{"formula": "zinc metagermanate ilmenite", "case": "point defect Ge_i^0, 40-atom cell, from the pure elements", "xc": "LDA", "remark": "doubtful: it includes the strain energy of another functional's geometry", "formation energy [eV]": 4.0}
{"formula": "m-hafnium oxide", "case": "point defect Vac_Hf^0, 24-atom cell, O-rich", "xc": "SevenNet-0 (machine-learned potential)", "formation energy [eV]": 5.2}